MACE-MPA-0 (machine-learned potential) predicts that a neutral vacant vanadium site in MnVC2 in P-6m2 (36-atom supercell, referenced to the pure elements) has an E_form of 3.81 eV.
r2SCAN+rVV10 predicts that a germanium dopant on an antimony site in Bi3SbSeTe5 in P1 (1 of 4 replaced) has a substitutional energy of 0.54 eV.